monoclinic HfO2 (P21/c), Sr on Hf's site, charge -1, spin 1/2, about C1 symmetry, nucleus: Hf with 7 O at 2.04 to 2.21 Å, 3.09 Å from the atom with the most spin; r²SCAN on HSE06 geometries (remark: this charge is never the stable one); Voronoi atomic spin population ρ -0.004 electrons